| Compound | Case | Functional | Remark | Result |
|---|---|---|---|---|
| AlClI(a) → AlI(a) + Cl(a) on the Al-terminated (10-11) face of Ni2Al3 | - | harmonic transition-state theory on rev-vdW-DF2 | this method missed its lab check on barriers | log10 k_fwd (s⁻¹) at 200 °C 9.3; log10 k_fwd (s⁻¹) at 300 °C 9.8; log10 k_fwd (s⁻¹) at 400 °C 10.2; log10(k_rev/s⁻¹) at 300 °C, per site at unit coverages 6.6 |
| reaction Al(C2H5)3* → Al(C2H5)2* + C2H5* on Al-terminated RuAl(100) precovered with 2.5 (EtCp) per nm² | surface cell area 1.61 nm² | harmonic transition-state theory on r2SCAN+rVV10//rev-vdW-DF2 | the same calculation in rev-vdW-DF2 missed its lab check on clean surfaces' barriers; the barrier may be far too high, as the path may not begin at the reactant's lowest pose; the layer rearranges into a higher form than its reference, and a lower one may exist; the search may have missed a lower arrangement of the layer; no saddle, and the path may rise further; may be too fast, as any rise to the separated fragments isn't counted | log10 k_fwd (s⁻¹) at 200 °C -3.3; log10 k_fwd (s⁻¹) at 300 °C -0.8; log10 k_fwd (s⁻¹) at 400 °C 1.0 |
| the reaction Si3H8* → SiH3SiH2* + SiH3* on Si-terminated HfSi(210) (axes b < c < a) | - | harmonic transition-state theory on r2SCAN+rVV10//rev-vdW-DF2 | the same calculation in rev-vdW-DF2 missed its lab check on barriers; an adsorbate has partly split | log10 k_fwd (s⁻¹) at 200 °C 11.9; log10 k_fwd (s⁻¹) at 300 °C 12.0; log10 k_fwd (s⁻¹) at 400 °C 12.1; log10(k_rev/s⁻¹) at 300 °C, per site at unit coverages 6.4 |
| reaction Ni(CH2CHCH2)(Cp)* → Ni(cyclo[CCHCHCHCH])(CH2CHCH2)* + H* on Ni-terminated δ-Ni2Si(100) (axes b < a < c) precovered with 3.8 Cl per nm² | surface cell area 1.05 nm² | harmonic transition-state theory on rev-vdW-DF2 | this method missed its lab check on clean surfaces' barriers; the layer rearranges into a higher form than its reference, and a lower one may exist; may be too fast, as any rise to the separated fragments isn't counted | log10 k_fwd (s⁻¹) at 200 °C 0.7; log10 k_fwd (s⁻¹) at 300 °C 2.9; log10 k_fwd (s⁻¹) at 400 °C 4.5; log10 of the unblocked reaction probability per gas-surface encounter at 300 °C (no blocking by the layer) 0.0 |
| the reaction cyclo[CH(SiI3)CHCHCHCH]* → cyclo[CH(SiI2)CHCHCHCH]* + I* on Mo/Si-terminated tetragonal MoSi2(110) | - | harmonic transition-state theory on RPBE//rev-vdW-DF2 | an earlier saddle may be higher | log10 k_fwd (s⁻¹) at 200 °C 4.5; log10 k_fwd (s⁻¹) at 300 °C 5.7; log10 k_fwd (s⁻¹) at 400 °C 6.6; log10(k_rev/s⁻¹) at 300 °C, per site at unit coverages -1.1; reactive sticking coefficient at 300 °C (log10) -2.9 |
| the reaction Al(N(CH3)2)(hfac)* → Al(N(CH3)2)* + hfac* on Al/Cu-terminated η2-CuAl(001) (axes b < c < a) | hfac: hexafluoroacetylacetonate | harmonic transition-state theory on r2SCAN+rVV10//rev-vdW-DF2 | the same calculation in rev-vdW-DF2 missed its lab check on barriers; the barrier may be too low, as DFT didn't follow the whole path | log10 k_fwd (s⁻¹) at 200 °C -6.1; log10 k_fwd (s⁻¹) at 300 °C -2.7; log10 k_fwd (s⁻¹) at 400 °C -0.2; log10(k_rev/s⁻¹) at 300 °C, per site at unit coverages 6.0 |
| dissociation of adsorbed AlH2Br into AlH2* and Br* on Al-terminated ZrAl3(110) (D0₂₃ structure) | - | harmonic transition-state theory on rev-vdW-DF2 | this method missed its lab check on barriers | log10 k_fwd (s⁻¹) at 200 °C 10.6; log10 k_fwd (s⁻¹) at 300 °C 11.0; log10 k_fwd (s⁻¹) at 400 °C 11.3; log10(k_rev/s⁻¹) at 300 °C, per site at unit coverages 11.0; reactive sticking coefficient at 300 °C (log10) 0.0 |
| the reaction SiH4* → SiH3* + H* on Si-terminated CoSi2(111) precovered with 0.7 iPr-dad per nm² | 1.49 nm² cell, iPr-dad: 1,4-diisopropyl-1,4-diazabutadiene | harmonic transition-state theory on RPBE//rev-vdW-DF2 | DFT didn't follow the whole path; the reactant is unbound in this method, so this means little | log10 k_fwd (s⁻¹) at 200 °C 7.3; log10 k_fwd (s⁻¹) at 300 °C 8.1; log10 k_fwd (s⁻¹) at 400 °C 8.7 |
| the reaction cyclo[C(CH3)(O)CHCHCHCH]* → (MeCp)* + O* on Pt(111) | - | harmonic transition-state theory on optB88-vdW//rev-vdW-DF2 | the same calculation in rev-vdW-DF2 missed its lab check on barriers | log10 k_fwd (s⁻¹) at 200 °C 3.4; log10 k_fwd (s⁻¹) at 300 °C 5.2; log10 k_fwd (s⁻¹) at 400 °C 6.4; log10(k_rev/s⁻¹) at 300 °C, per site at unit coverages 3.5 |
| dissociation of adsorbed HCOOH into adsorbed COOH and H on CO-precovered Mo(110) (10.7 CO per nm²) | surface cell area 1.12 nm² | harmonic transition-state theory on rev-vdW-DF2 | this method missed its lab check on clean surfaces' barriers; the barrier may be too high, as the path starts above the reactants' lowest state | log10 k_fwd (s⁻¹) at 200 °C 5.3; log10 k_fwd (s⁻¹) at 300 °C 6.7; log10 k_fwd (s⁻¹) at 400 °C 7.7; log10(k_rev/s⁻¹) at 300 °C, per site at unit coverages 2.5 |
| the reaction ZrF4* + SiH3* → ZrF3* + SiH3F* on Si-terminated ZrSi2(021) (axes c < a < b) | - | harmonic transition-state theory on optB88-vdW//rev-vdW-DF2 | the same calculation in rev-vdW-DF2 missed its lab check on barriers; the saddle is only one stage's, and another may be higher; DFT didn't follow the whole path | log10 of the forward rate coefficient in s⁻¹ per surface site at 200 °C, for unit coverages of the reactants -1.5; log10 of the forward rate coefficient in s⁻¹ per surface site at 300 °C, for unit coverages of the reactants 1.1; log10 of the forward rate coefficient in s⁻¹ per surface site at 400 °C, for unit coverages of the reactants 2.9; log10(k_rev/s⁻¹) at 300 °C, per site at unit coverages 7.6 |
| *Rh(CH2CHCH2)3 → *Rh(CH2CHCH2)2(CH2CHCH) + *H on Rh(211) predosed with oxygen to 7.9 atoms nm⁻² | surface cell area 1.78 nm² | harmonic transition-state theory on optB88-vdW//rev-vdW-DF2 | the same calculation in rev-vdW-DF2 missed its lab check on clean surfaces' barriers; may be too fast, as any rise to the separated fragments isn't counted | log10 k_fwd (s⁻¹) at 200 °C 8.9; log10 k_fwd (s⁻¹) at 300 °C 9.6; log10 k_fwd (s⁻¹) at 400 °C 10.1; log10 of the unblocked reaction probability per gas-surface encounter at 300 °C (no blocking by the layer) 0.0 |
| (C5H5)Al(N(CH3)2)(a) → Al(N(CH3)2)(a) + C5H5(a) over Al/Ir-terminated IrAl(110) | - | harmonic transition-state theory on rev-vdW-DF2 | this method missed its lab check on barriers; an adsorbate's ring lies on the surface, and has nearly left its metal | log10 k_fwd (s⁻¹) at 200 °C 9.3; log10 k_fwd (s⁻¹) at 300 °C 10.1; log10 k_fwd (s⁻¹) at 400 °C 10.7 |
| reaction Ni(tmeda)Cl2* + Al(N(CH3)2)2* → Ni(tmeda)Cl* + Al(N(CH3)2)2Cl* on Al-terminated NiAl(100) | tmeda: tetramethylethylenediamine | harmonic transition-state theory on r2SCAN+rVV10//rev-vdW-DF2 | the same calculation in rev-vdW-DF2 missed its lab check on barriers; the barrier may be far too high, as the path may not begin at the reactant's lowest pose | log10 of the forward rate coefficient in s⁻¹ per surface site at 200 °C, for unit coverages of the reactants -1.5; log10 of the forward rate coefficient in s⁻¹ per surface site at 300 °C, for unit coverages of the reactants 1.2; log10 of the forward rate coefficient in s⁻¹ per surface site at 400 °C, for unit coverages of the reactants 3.1; log10(k_rev/s⁻¹) at 300 °C, per site at unit coverages -2.1 |
| the reaction TaCl* → Ta* + Cl* on Al-terminated Al3Ta(110) precovered with 17.2 Al per nm² | 1.4 nm² cell | harmonic transition-state theory on optB88-vdW//rev-vdW-DF2 | the same calculation in rev-vdW-DF2 missed its lab check on clean surfaces' barriers; the surface itself rearranges; a lower path, on which other bonds change too, may exist | log10 k_fwd (s⁻¹) at 200 °C -3.1; log10 k_fwd (s⁻¹) at 300 °C -0.4; log10 k_fwd (s⁻¹) at 400 °C 1.5 |
| reaction HF* → F* + H* on Ru/Si-terminated CsCl-type RuSi(110) precovered with 14.4 F per nm² | surface cell area 0.97 nm² | harmonic transition-state theory on r2SCAN+rVV10//rev-vdW-DF2 | the same calculation in rev-vdW-DF2 missed its lab check on clean surfaces' barriers; the surface itself rearranges; the layer rearranges into a lower form than its reference; an adsorbed state may be short-lived; the layer has a lower arrangement that the search missed; counts from the reactant's rearranged layer; the search may have missed a lower arrangement of the layer; may include a further rebuilding of the surface; the layer is metastable | log10 k_fwd (s⁻¹) at 200 °C -2.0; log10 k_fwd (s⁻¹) at 300 °C 0.6; log10 k_fwd (s⁻¹) at 400 °C 2.5 |